DFT results

B2S2Te, freestanding sheet, double layer, interlayer rotation 180°, S at the B top site by PBE+D3(BJ) → density of states within about 0.2 eV of the Fermi energy 0.298 states/eV per atom, interlayer binding energy of the bilayer 0.412 J/m^2
Nb2Mo3W3 (R-3m), 2 + 2 superlattice by PET-OMat-S (machine-learned potential) → E_form -0.06 eV atom⁻¹
SnZrS3Te (P1), 3/3 superlattice by r²SCAN → directionally averaged hole effective mass (harmonic mean) 3.701 m_0
PdPtAs4 (C2), 2 + 2 superlattice by HSE06@PBE (remark: doubtful: the k-points may have missed a band edge, or a crossing of bands) → calculated band-gap energy 1.25 eV